Crystal  Method  R(W-Cl_LG) in the reactant, LG = leaving group [Å]  Wiberg-Mayer bond order to the leaving group (total)  Relaxed force constant of the dissociating bond [N/m]  Bader charge of the leaving ligand in the reactant [e]  Electronic dissociation energy to unrelaxed fragments [kJ/mol]
gas-phase reaction WCl(OiPr)5 → W(OiPr)5 + Cl  PBE0-D3(BJ)  2.466  0.57  104  -0.65  456